Computed values

We ran HSE06 hybrid DFT on an O vacancy holding one H in amorphous InGaZnO4 (cooled at 270 K/ps) (mean over 3 sites with 2 In + 1 Ga around the site) (remark: a learned potential made the glass; not checked against measurements) and found that its energy of reaction per H for incorporation of H from H₂ gas into the vacancy, q = 0 before and +1 after filling, E_F at CBM (negative = exothermic) is -0.31 eV. We ran DD-PBE0 on V_O containing one H in amorphous In_3Ga_2Zn_1O_x (averaged over sites) (remark: a learned potential made the glass; not checked against measurements) and found that its energy of reaction per H for incorporation of H from H₂ gas into the vacancy, q = 0 before and +1 after filling, E_F at CBM (negative = exothermic) is -0.13 eV and its energy of reaction per H for incorporation of H from H₂ gas into the vacancy, q = +2 before and +1 after filling, E_F at CBM (negative = exothermic) is -0.64 eV. We ran r2SCAN meta-GGA on the V_O+H complex in a-InGaO with In:Ga = 1:1 (averaged over sites) (remark: a learned potential made the glass; not checked against measurements) and found that its energy of reaction per H for incorporation of H from H₂ gas into the vacancy, q = 0 before and +1 after filling, E_F at CBM (negative = exothermic) is -0.46 eV and its energy of reaction per H for incorporation of H from H₂ gas into the vacancy, q = +2 before and +1 after filling, E_F at CBM (negative = exothermic) is -0.13 eV. When an O vacancy holding one H in amorphous In-Ga oxide (In:Ga = 1:2) (mean over 4 sites with 2 In + 1 Ga around the site) is calculated with HSE06 hybrid DFT (remark: a learned potential made the glass; not checked against measurements), the energy of reaction per H for incorporation of H from H₂ gas into the vacancy, q = 0 before and +1 after filling, E_F at CBM (negative = exothermic) is 0.03 eV and the energy of reaction per H for incorporation of H from H₂ gas into the vacancy, q = +2 before and +1 after filling, E_F at CBM (negative = exothermic) is -0.98 eV. When an O vacancy holding two H in amorphous In-Ga oxide (In:Ga = 2:1) (mean over sites) is calculated with HSE06 (relaxed in HSE06) (remark: a learned potential made the glass; not checked against measurements; only 4 of 8 sites gave a value), the energy of reaction per H for incorporation of H from H₂ gas into the vacancy, q = 0 before and 0 after filling, E_F at CBM (negative = exothermic) is 0.16 eV. We ran HSE06 (relaxed in HSE06) on V_O containing one H in amorphous In_1Ga_4Zn_1O_x (averaged over sites) (remark: a learned potential made the glass; not checked against measurements) and found that its energy of reaction per H for incorporation of H from H₂ gas into the vacancy, q = 0 before and +1 after filling, E_F at CBM (negative = exothermic) is -0.10 eV and its energy of reaction per H for incorporation of H from H₂ gas into the vacancy, q = +2 before and +1 after filling, E_F at CBM (negative = exothermic) is -0.87 eV. We ran HSE06 (relaxed in HSE06) on a doubly H-occupied O vacancy in amorphous indium gallium zinc oxide (In:Ga:Zn = 1:1:4) (averaged over sites) (remark: a learned potential made the glass; not checked against measurements) and found that its energy of reaction per H for incorporation of H from H₂ gas into the vacancy, q = 0 before and 0 after filling, E_F at CBM (negative = exothermic) is 0.05 eV and its energy of reaction per H for incorporation of H from H₂ gas into the vacancy, q = +2 before and 0 after filling, E_F at CBM (negative = exothermic) is -0.18 eV. When an O vacancy holding two H in amorphous In-Ga-Zn oxide (In:Ga:Zn = 2:1:3) (mean over sites) is calculated with HSE06 (relaxed in HSE06) (remark: a learned potential made the glass; not checked against measurements), the energy of reaction per H for incorporation of H from H₂ gas into the vacancy, q = 0 before and 0 after filling, E_F at CBM (negative = exothermic) is 0.22 eV and the energy of reaction per H for incorporation of H from H₂ gas into the vacancy, q = +2 before and 0 after filling, E_F at CBM (negative = exothermic) is 0.39 eV. We ran DD-PBE0 on a doubly H-occupied O vacancy in amorphous indium gallium zinc oxide (In:Ga:Zn = 1:2:1) (averaged over sites) (remark: a learned potential made the glass; not checked against measurements) and found that its energy of reaction per H for incorporation of H from H₂ gas into the vacancy, q = 0 before and 0 after filling, E_F at CBM (negative = exothermic) is 0.11 eV and its energy of reaction per H for incorporation of H from H₂ gas into the vacancy, q = +2 before and 0 after filling, E_F at CBM (negative = exothermic) is -0.57 eV.